Within transition-state theory on ωB97M-V//r²SCAN+rVV10, the reaction O-[C3H9Si]* + Ru(dmpd)2 → O-Ru(dmpd)* + [C3H9Si]dmpd (Ru(dmpd)2 = bis(2,4-dimethylpentadienyl)ruthenium) at a full inhibitor layer of (dimethylamino)trimethylsilane (bound by SiMe3(NMe2) + H* → SiC3H9* + C2H7N; 2.8 per nm²), less one molecule per cell, on a-SiO₂ with a surface OH coverage of 4.1 per nm² (1.45 nm² cell, gas at 10 Pa) (remark: not checked against measurements; from a constrained structure, not a true saddle; one patch of a glass that a learned potential made; the slab has a lower form; with estimated vibrations) is found to have a log10 of the rate constant of the reaction from the adsorbed state in s⁻¹ (250 °C) of -13.2.